1. Ti2InSn (space group P4/mmm): r²SCAN modulus of rigidity (G) 55.7 GPa, modulus of elasticity 139 GPa, lateral contraction ratio ν 0.25, calculated density 7.08 g cm⁻³, bulk modulus B 92.0 GPa, universal elastic anisotropy index 0.66
2. RuCuAl2 (space group P4/mmm): r²SCAN bare Drude plasma energy 5.71 eV, minimum unscreened plasma energy over polarizations 5.02 eV, ħω of the lowest plasmon 20.12 eV, −ε′/ε″ (633 nm) 0.24, solar-weighted absorptance of an optically thick sample 44 %, visible light transmittance of a 10 nm film 33 %
3. CoO6SrTe (space group C2): HSE calculated bandgap energy 3.09 eV
4. BaGe2PdPt (space group I-4m2): r²SCAN E_form -0.74 eV/atom
5. Cl8Na6Pd (space group Fm-3m): r²SCAN shifted to the HSE06 gap direct-transition absorption coefficient α(589 nm) 0.00 per μm, η_max of an ideal 0.5 μm thick solar cell (direct transitions only) 4.7 %
6. NNbPtTi2 (space group P4/mmm): r²SCAN average Ti Bader charge 1.49 e, average Nb Bader charge 1.34 e, average Pt Bader charge -2.36 e, average N Bader charge -1.95 e
7. Y3Mg3Ir2Pd (space group P-62m): r²SCAN small-sphere absorption in water over the 400–700 nm range 17 μm²/μm³, small-sphere absorption in water over the 700–1350 nm range 4.5 μm²/μm³
8. quaternary Heusler AlCoFeV (space group F-43m): r²SCAN colour parameter L* 81, CIELAB a* -1, b* value -4, colour coordinate C* (CIELAB) 4
9. GaPtScSi (space group Cmc21): r²SCAN plasma frequency ω_p 3.77 eV, RMS Fermi velocity 5.80 ×10⁵ m/s, ρ_0λ product 22.6 ×10⁻¹⁶ Ω m², lowest plasma frequency ω_p 3.68 eV, maximum plasma frequency 3.84 eV, ρλ product along the best axis 21.6 ×10⁻¹⁶ Ω m²
10. Au8In2Sn (space group Immm), Sn-119 Mossbauer data: r²SCAN Sn isomer shift relative to CaSnO3 or SnO2 2.10 mm/s, quadrupole splitting ΔE_Q of Sn -0.46 mm/s, EFG V_zz (Sn) 5.51 ×10²¹ V/m², tin electric field gradient (EFG) asymmetry parameter 0.29
11. Rb3WH7 (space group Fmm2): r²SCAN shifted to the HSE06 gap calculated absorption onset energy minus bandgap 0.18 eV, direct absorption onset at α = 10 μm⁻¹ 4.90 eV, direct-transition absorption coefficient α(589 nm) 0.00 per μm, η_max of an ideal 0.5 μm thick solar cell (direct transitions only) 3.4 %
12. MoPt9Cu2 (space group P4/mmm): r²SCAN EFG V_zz (Mo) 2.22 ×10²¹ V/m², molybdenum electric field gradient (EFG) asymmetry parameter 0.00, modulus of the molybdenum nuclear quadrupole coupling e²Qq/h 1.18 MHz, highest NQR transition frequency for Mo 0.354 MHz, EFG V_zz (Cu) 0.61 ×10²¹ V/m², copper electric field gradient (EFG) asymmetry parameter 0.00